Calculated properties

PET-OMat-S (machine-learned potential) run on Hf2Mn3Ga (R-3m), at 10 GPa finished: volume per atom = 14 Å³/atom
r2SCAN+rVV10 run on CaB2F8 (P-3m1) (remark: doubtful) finished: orientationally averaged effective hole mass (harmonic average) = 7.040 m_0
SevenNet-0 (machine-learned potential) run on tetragonal intermetallic Zr₄AgIn₃ (P4/mmm, no. 123) finished: min. optical phonon freq. at Γ (imag. as negative) = 42.96 cm⁻¹
r2SCAN+D3(BJ) run on Cd2Pb (Fm-3m) finished: near-Fermi-level density of states (DOS, window half-width ≈ 0.2 eV) = 0.291 states/eV per atom, average electron speed at the Fermi level = 10.07 10⁵ m/s
HSE run on cubic NiAgAs (nickel silver arsenide) (F4̄3m, no. 216) finished: calculated energy gap = 0.0 eV
r²SCAN run on La6As2SbBi3 (C2/m), +2% biaxial strain in the (010) plane finished: volume per atom = 35 Å³/atom
BLYP run on CaCuBi (Pnma) (remark: doubtful: it includes the strain energy of another functional's geometry) finished: E_form = -0.5 eV per atom
r2SCAN+rVV10 run on SnTiSSe3 (Pm) finished: volume per atom = 24 Å³/atom